r2SCAN gives O-vacancy defect near the interface between SiO₂ and Si(001) (0.0 Å into the Si from interface 1, total charge 0, reaction: Si-Si + H2O → Si-OH + H-Si) (remark: one path at one site in one model; may include a change elsewhere in the stack; an end point may not be fully relaxed; not checked against measurements) an Ea (forward) of 2.14 eV, an energy of the transition state relative to the final state of 2.31 eV and a ΔE = E_final − E_initial of -0.17 eV.
scalar-relativistic LDA predicts that the He + N system (two neutral atoms in free space) (lowest electronic state found, spin-unrestricted) (remark: unlike r2SCAN's) has a net number of unpaired electrons at 1.3 Å of 1.
r2SCAN+rVV10 with PBEsol's Born charges and ε∞ predicts that the 8-formula-unit anatase TiO₂ cell containing 2 substitutional Al_Ti and 2 interstitial Li_i (lowest arrangement found, stress-free, space group P-4m2, the ideal anatase cell's axes a ≤ b, single domain at 0 K and fixed strain) (remark: this method missed its lab check) has an average total (electronic + ionic) dielectric constant of 64.7, a static dielectric constant along a of 84.5, a b-axis static dielectric constant of 84.5 and a static relative permittivity along the c axis of 25.0.
r2SCAN-D4/SMD//B3LYP-D4 predicts that Ge-Ge bond breaking by HF in aqueous germanium etching (cluster model Ge(GeH₃)₂F-GeH₃) (3 further explicit waters, etchant at 1 mol/L, direct path with no adduct) (remark: this method missed its lab check; ωB97M-V's barriers for Ge and SiGe are far above those from measured etch rates) has a ΔG‡ at 25 °C (maximum rise in G from the reactants or any prior minimum) of 140.1 kJ/mol and a log₁₀(k_TST/s⁻¹) per bond (25 °C, [etchant] = 1 M) of -11.8.
r2SCAN+rVV10 predicts that an O atom (bonded to C and Al; one of 3 alike) of gaseous trimethoxoaluminium (Al(OMe)3) (isolated molecule) has a d(O–C) of 1.41 Å and a d(O–Al) of 1.68 Å.
scalar-relativistic MP2 gives the H + Rh system (two neutral atoms in free space) (lowest electronic state found, head-on collision, by centre-of-mass energy) (remark: not checked against measurements) a minimum internuclear distance at a collision energy of 1 eV of 1.064 Å, a minimum internuclear distance at a collision energy of 3 eV of 1.001 Å, a minimum internuclear distance at a collision energy of 10 eV of 0.870 Å, a minimum internuclear distance at a collision energy of 30 eV of 0.703 Å, a minimum internuclear distance at a collision energy of 100 eV of 0.509 Å and a minimum internuclear distance at a collision energy of 300 eV of 0.3432 Å.
LAK on r2SCAN geometries predicts that an In atom (bonded to 6 O; 3.56 Å from the defect) at interstitial H (charge -1; as H on metal; nearest metals In at 1.8 Å, In at 2.2 Å, In at 2.5 Å, In at 3.0 Å and In at 3.2 Å) in amorphous indium gallium oxide with an atomic In:Ga ratio of 2:1 (remark: such values missed their lab check, which had only other elements; a learned potential made the glass; usually not the lowest form at this charge; includes a lasting rearrangement of the glass) has a ¹¹⁵In quadrupolar coupling constant C_Q of -395 MHz.
r2SCAN gives Nb:ZrO₂, tetragonal P42/nmc, 12.5% cation-site substitution with 3.12% cation-site vacancies as charge compensation (stress-free, one quasi-random Zr27Nb4O64 cell) (remark: not checked against measurements; the tetragonal cell is distorted, and is tetragonal only on average) an ε∞ (mean) of 5.16.
rev-vdW-DF2//r2SCAN+rVV10 predicts that the removal of one surface atom as Al(g) on initially bare Al(111), after adsorbing 1.2 N per nm² (0.83 nm² cell) (remark: not checked against measurements; a rebuilt layer, which a real surface needn't reach; an upper bound) has an energy required for removal at the least strongly held site found, any ligands being taken from the surface of 3.94 eV.
PBE0-D3(BJ) gives the gas-phase reaction IrF5 → IrF4 + F (remark: not checked against measurements) a ΔHr(T = 298 K) of 174.8 kJ/mol and a reaction entropy ΔS at T = 298 K and p = 1 bar of 119 J/(mol K).
ωB97M-V without VV10//ωB97X-D3(BJ) predicts that gaseous SF2Cl (name: chlorodifluorosulfur) has a dipole moment of 0.84 D.
HSE06 on r2SCAN geometries predicts that an O atom (bonded to 2 In and 1 Zn; 3.77 Å from the defect) at an O vacancy (charge 0; the missing O was bonded to 2 In and 1 Zn; nearest metals In at 1.3 Å, In at 2.2 Å, Zn at 2.8 Å, Ga at 3.2 Å and In at 3.5 Å) in amorphous phase of In-Ga-Zn-O with 3:1:1 cation stoichiometry (remark: such values missed their lab check; a learned potential made the glass; includes a lasting rearrangement of the glass) has a C_Q(¹⁷O) of 4.56 MHz.
rev-vdW-DF2//r2SCAN+rVV10 gives the etch step CF4(g) → CF3 (on 1 Ni and 1 O) + F (on 1 Ni) (CF4 breaking its C-F bond) on clean (100) surface of NiO (1.38 nm² cell) (remark: not checked against measurements; no Hubbard U) a pre-reaction adsorption energy, negative for a bound state of -0.17 eV and a reaction energy from the separated reactants to the product of -0.21 eV.
rev-vdW-DF2 gives solid Si3O2Cl8 (SMILES Cl[Si](Cl)(Cl)O[Si](Cl)(Cl)O[Si](Cl)(Cl)Cl) (molecular crystal, space group Pnma, 4 formula units per primitive cell) (remark: this method missed its lab check on differences between like compounds; this functional's sublimation energies depend on the pseudopotentials) a static-lattice sublimation energy of 95.0 kJ/mol, a heat of sublimation at 298 K of 90.1 kJ/mol, a static sublimation energy without molecular relaxation of 98.1 kJ/mol and a conformational energy change from the in-crystal to the relaxed gas-phase geometry of -3.1 kJ/mol.
r2SCAN+rVV10 predicts that an isolated slab with 5 metal-atom layers built from bulk P21/c Hf₀.₅Zr₀.₅O₂ in the (-111) orientation (Hf and Zr in alternate planes, with 6 H2O taken up on each face per 44 Å² cell) (remark: not checked against measurements) has a surface stress component parallel to the 6.73 Å lattice vector (positive = tensile) of 1.61 N/m, a transverse surface stress (90° to the 6.73 Å cell axis, tensile > 0) of 1.07 N/m and an unsigned shear surface stress along the cell's 6.73 Å side of 0.25 N/m.
ωB97M-V/C-PCM//B3LYP-D4 predicts that Si–O bond cleavage in Si(OH)₃-OSiF₃ (a cluster model of SiO₂) by F⁻ in aqueous solution (3 further explicit waters, etchant at 1 mol/L, associative path) (remark: this method missed its lab check; the change with temperature is unreliable) has a log₁₀(k_TST/s⁻¹) per bond (80 °C, [etchant] = 1 M) of 8.1.